At the DFT-PBEsol level, Li<sub>6</sub>Os<sub>8</sub>Rh<sub>7</sub> [P-3m1, no. 164] shows an energy of formation of -0.05 eV/atom.

At the DFT-r2SCAN level, Mn<sub>2</sub>Ge [Pnma, no. 62] shows an energy of formation of -0.17 eV/atom.

At the r2SCAN+U level, LiNiPO<sub>4</sub> [Pnma, no. 62] shows an energy of formation of -2.26 eV/atom.

According to r2SCAN+U, AlMoO3 [P21/m] has an energy of formation of -2.57 eV/atom.

At the DFT-r2SCAN level, LiTi<sub>6</sub>C<sub>5</sub>O<sub>2</sub> [R3m, no. 160] shows an energy of formation of -1.53 eV/atom.

According to DFT-r2SCAN, Zr<sub>6</sub>CBr<sub>12</sub> [R-3, no. 148] has an energy of formation of -1.55 eV/atom.

At the r2SCANh level, Lu<sub>2</sub>W<sub>3</sub>O<sub>12</sub> [Pba2, no. 32] shows an energy of formation of -2.80 eV/atom.

At the DFT-r2SCAN level, LiAl<sub>3</sub>O<sub>4</sub>(OH)<sub>2</sub> [R3m, no. 160] shows an energy of formation of -2.63 eV/atom.